[HISS + one-dimensional multiphonon theory with HSE06 coupling] β-trisilicon tetranitride, interstitial Fe, net spin 2 μB at charge 0 and 3 μB at charge -1, in a metastable form at charge -1 (remark: the carrier changes its orbital on the way; from an extrapolated curve; other routes probably dominate; such values missed their lab check badly, and real capture can be far faster): direct multiphonon electron capture cross-section at 300 K, charge state 0 = 7e-20 cm²
[HSE06 + one-dimensional multiphonon theory] diamond-cubic Ge (Fd-3m), Rh on Ge's site, net spin 0 μB at charge +1 and 1 μB at charge 0 (remark: the carrier changes its orbital on the way; from an extrapolated curve; other routes probably dominate; such values missed their lab check badly, and real capture can be far faster): direct multiphonon electron capture cross-section at 300 K, charge state +1 = 1.7e-19 cm², direct multiphonon electron capture cross-section at 150 K, charge state +1 = 1.9e-22 cm², direct multiphonon electron capture cross-section at 450 K, charge state +1 = 3.2e-18 cm², direct multiphonon electron capture coefficient at 300 K for the defect in charge state +1 = 4.4e-12 cm³/s, activation energy of the electron capture cross-section near 300 K, charge state +1 = 0.22 eV
[DD-r2SCAN + one-dimensional multiphonon theory with HSE06 coupling] baddeleyite-type hafnium(IV) oxide, substitutional Rh impurity at the Hf site, net spin 1 μB at charge -2 and 0 μB at charge -3, in a metastable form at charge -2 (remark: depends on where the coupling is taken; such values missed their lab check badly, and real capture can be far faster): direct multiphonon electron capture cross-section at 300 K, charge state -2 = 4.2e-24 cm²
[DD-r2SCAN + one-dimensional multiphonon theory with HSE06 coupling] InGaZnO4 (P2/m), vacancy of Ga next to a vacancy of O, with its cations ordered, on the O site with 2 Ga + 2 Zn neighbours at a mean 1.99 Å, net spin 1 μB at charge 0 and 0 μB at charge -1 (remark: from an extrapolated curve; near or past the s-wave limit, so it only shows fast capture; depends on where the coupling is taken; such values missed their lab check badly, and real capture can be far faster): direct NMP hole capture cross section, 300 K, charge state -1 = 1.5e-15 cm²
[r2SCAN + one-dimensional multiphonon theory with HSE06 coupling] 4H-SiC (P63mc), In on Si's site, on the hexagonal site of Si, net spin 1 μB at charge 0 and 0 μB at charge -1 (remark: from an extrapolated curve; near or past the s-wave limit, so it only shows fast capture; such values missed their lab check badly, and real capture can be far faster): direct NMP hole capture cross section, 300 K, charge state -1 = 1.9e-13 cm²
[HSE06 + one-dimensional multiphonon theory] alpha-quartz silicon(IV) oxide (P3_221), native O interstitial, net spin 0 μB at charge 0 and 1 μB at charge -1 (remark: a lower electronic state was found; from an extrapolated curve; other routes probably dominate; such values missed their lab check badly, and real capture can be far faster): direct multiphonon electron capture cross-section at 300 K, charge state 0 = 1.6e-22 cm², direct multiphonon electron capture cross-section at 150 K, charge state 0 = 1e-24 cm², direct multiphonon electron capture cross-section at 450 K, charge state 0 = 1.8e-21 cm², direct multiphonon electron capture coefficient at 300 K for the defect in charge state 0 = 2.6e-15 cm³/s, activation energy of the electron capture cross-section near 300 K, charge state 0 = 0.17 eV
[HSE06 + one-dimensional multiphonon theory] diamond cubic elemental silicon, interstitial As, net spin 0 μB at charge +3 and 1 μB at charge +2 (remark: the same atoms are lower as another defect; it has rearranged away from the named sites; one charge is never the lowest (negative U); the carrier changes its orbital on the way; one vibration describes it poorly; such values missed their lab check badly, and real capture can be far faster): direct NMP hole capture cross section, 300 K, charge state +2 = 1.9e-19 cm², direct NMP hole capture cross section, 150 K, charge state +2 = 3.3e-22 cm², direct NMP hole capture cross section, 450 K, charge state +2 = 1.9e-18 cm², nonradiative hole capture coefficient at 300 K, direct multiphonon emission, for a centre initially in charge state +2 = 3e-12 cm³/s, activation energy of the hole capture cross section near 300 K for charge state +2 = 0.17 eV
[r2SCAN + one-dimensional multiphonon theory with HSE06 coupling] bixbyite diindium trioxide, substitutional Ni impurity at the In site, on the In site with 6 O neighbours at a mean 2.18 Å, net spin 0 μB at charge +1 and 1 μB at charge 0 (remark: the host also self-traps holes; other routes probably dominate; such values missed their lab check badly, and real capture can be far faster): direct NMP hole capture cross section, 300 K, charge state 0 = 2.7e-16 cm²
[DD-r2SCAN + one-dimensional multiphonon theory with HSE06 coupling] α-Al2O3 (R-3c), interstitial Ru, net spin 0 μB at charge +2 and 1 μB at charge +1 (remark: the carrier changes its orbital on the way; from an extrapolated curve; depends on where the coupling is taken; such values missed their lab check badly, and real capture can be far faster): direct multiphonon electron capture cross-section at 300 K, charge state +2 = 4.2e-17 cm²
[r2SCAN + one-dimensional multiphonon theory with HSE06 coupling] cubic diamond (carbon), substitutional Ni, net spin 0 μB at charge +2 and 1 μB at charge +1 (remark: the carrier changes its orbital on the way; such values missed their lab check badly, and real capture can be far faster): direct NMP hole capture cross section, 300 K, charge state +1 = 5.7e-19 cm²
[r2SCAN + one-dimensional multiphonon theory with HSE06 coupling] wurtzite GaN (P63mc), Re on Ga's site, net spin 2 μB at charge +2 and 1 μB at charge +1 (remark: other routes probably dominate; such values missed their lab check badly, and real capture can be far faster): direct NMP hole capture cross section, 300 K, charge state +1 = 1.8e-23 cm²
[DD-r2SCAN + one-dimensional multiphonon theory with HSE06 coupling] β-gallium sesquioxide, interstitial C, net spin 0 μB at charge +4 and 1 μB at charge +3 (remark: one charge is never the lowest (negative U); from an extrapolated curve; near or past the s-wave limit, so it only shows fast capture; such values missed their lab check badly, and real capture can be far faster): direct multiphonon electron capture cross-section at 300 K, charge state +4 = 4.5e-12 cm²